## MoWVSnS₈ in Cm
HSE06+D3(BJ) results
remark: doubtful: it includes the strain energy of another functional's geometry
energy of mixing from W2VSnS8 and Mo2VSnS8 in the Imm2 structure: -1.556 meV/atom

## NiZnAs in F4̄3m, neutral As-on-Ni antisite (As_Ni), relative to the pure elements, supercell of 24 atoms
r2SCAN results
formation energy: 1.96 eV

## Mn2GeI6 in P-31m, neutral Mn-on-I antisite, 27-atom cell, from the pure elements
rVV10 results
remark: not the ground state
formation energy: 3.62 eV

## monoclinic LaTaO₄, La-site Cd (Cd_La), site fraction 1/4
r2SCAN results
lattice constant a: 7.645 Å
lattice constant b: 5.581 Å
lattice constant c: 7.748 Å
change in volume per atom: -1.193 %